| compound | space group | case | theory | remark | result |
|---|---|---|---|---|---|
| CaBe2Ge2 | P4/nmm | - | GGA-PBE | - | electronic DOS in a window of about ±0.2 eV centered on the Fermi energy 0.141 states/eV per atom |
| YP (001) | Fm-3m, No. 225 | 16.8 Å film | GGA-PBE | - | electronic DOS in a window of about ±0.2 eV centered on the Fermi energy 0.095 states/eV per atom |
| Zr3CN2 | P-3m1 | (10-10) surface, 5.6 Å film | DFT-LDA | - | electronic DOS in a window of about ±0.2 eV centered on the Fermi energy 0.510 states/eV per atom |
| WSiGe (010) | Pmmn, No. 59 | 4.0 Å film | GGA-PBE | - | electronic DOS in a window of about ±0.2 eV centered on the Fermi energy 1.130 states/eV per atom |
| TiGaSb | Fdd2 | (100) surface, 6.7 Å film | DFT-LDA | - | electronic DOS in a window of about ±0.2 eV centered on the Fermi energy 0.979 states/eV per atom |
| PdMg3 | Pm-3m | (111) surface, 12.0 Å film | GGA-PBEsol | doubtful | electronic DOS in a window of about ±0.2 eV centered on the Fermi energy 0.472 states/eV per atom |
| MnAlGe | - | film with its surfaces parallel to the (100) planes, about 10 Å thick, with Na for the outermost Mn | GGA-PBE | - | electronic DOS in a window of about ±0.2 eV centered on the Fermi energy 0.497 states/eV per atom; spin polarization around the Fermi energy -7.33 %; largest single-site spin moment (m_max) 2.356 μB |
| AgGaO2 | P3m1, No. 156 | - | GGA-PBE | doubtful | electronic DOS in a window of about ±0.2 eV centered on the Fermi energy 0.195 states/eV per atom |
| OsRhAl2 (110) | Fm-3m, No. 225 | 4.2 Å film | r2SCAN+SOC | - | electronic DOS in a window of about ±0.2 eV centered on the Fermi energy 0.910 states/eV per atom |
| rock-salt HfN | Fm-3m | (001) surface, 9.0 Å film | r2SCAN meta-GGA | - | electronic DOS in a window of about ±0.2 eV centered on the Fermi energy 0.445 states/eV per atom |
| WMoSi4 | C2/m | (100) surface, 15.8 Å film | GGA-PBEsol | - | electronic DOS in a window of about ±0.2 eV centered on the Fermi energy 0.316 states/eV per atom |
| Zr2Ni | I4/mcm | (101) surface, 6.0 Å film | r2SCAN meta-GGA | - | electronic DOS in a window of about ±0.2 eV centered on the Fermi energy 1.109 states/eV per atom |
| MoPt2-type VNi2 (001) | - | 18.8 Å film | revPBE | - | electronic DOS in a window of about ±0.2 eV centered on the Fermi energy 1.046 states/eV per atom |
| ordered PtGe0.5Si0.5 (100) | Pmn21, No. 31 | 5.5 Å film | WC | - | electronic DOS in a window of about ±0.2 eV centered on the Fermi energy 0.451 states/eV per atom |
| PdNiSi2 (010) | Pmn21, No. 31 | 10.7 Å film | GGA-PBEsol | - | electronic DOS in a window of about ±0.2 eV centered on the Fermi energy 0.328 states/eV per atom |
| ordered W0.5Mo0.5C (11-20) | P-6m2, No. 187 | 7.2 Å film | BLYP | doubtful | electronic DOS in a window of about ±0.2 eV centered on the Fermi energy 0.409 states/eV per atom |
| TiCuAl4 (100) | P4/nmm, No. 129 | 8.1 Å film | GGA-PBE | - | electronic DOS in a window of about ±0.2 eV centered on the Fermi energy 0.517 states/eV per atom |
| NiCoB2 | P21/m, No. 11 | - | DFT-LDA | - | electronic DOS in a window of about ±0.2 eV centered on the Fermi energy 0.470 states/eV per atom |
| YB4 (100) | P4/mbm, No. 127 | 14.2 Å film | r2SCAN meta-GGA | - | electronic DOS in a window of about ±0.2 eV centered on the Fermi energy 0.211 states/eV per atom |
| Au | - | - | revPBE+D3(BJ) | - | electronic DOS in a window of about ±0.2 eV centered on the Fermi energy 0.281 states/eV per atom; mean magnitude of the group velocity on the Fermi surface 13.46 10⁵ m/s |
| PdNi2 (11-20) | P-3m1, No. 164 | 5.3 Å film | GGA-PBE | - | electronic DOS in a window of about ±0.2 eV centered on the Fermi energy 1.859 states/eV per atom; spin polarization around the Fermi energy -83.05 %; largest single-site spin moment (m_max) 0.889 μB |
| TiGeSi (001) | C2/c, No. 15 | 4.3 Å film | GGA-PBEsol | - | electronic DOS in a window of about ±0.2 eV centered on the Fermi energy 0.772 states/eV per atom |
| D0a TaNi3 (100) | - | 8.5 Å film | r2SCAN meta-GGA | - | electronic DOS in a window of about ±0.2 eV centered on the Fermi energy 0.679 states/eV per atom |
| Cu3Sn (0001) | P63/mmc, No. 194 | 4.3 Å film | GGA-PBEsol | - | electronic DOS in a window of about ±0.2 eV centered on the Fermi energy 0.518 states/eV per atom |